Calculated properties

orthorhombic Lu₅Ge₄ (Cmce) by r²SCAN => calculated band gap 0.00 eV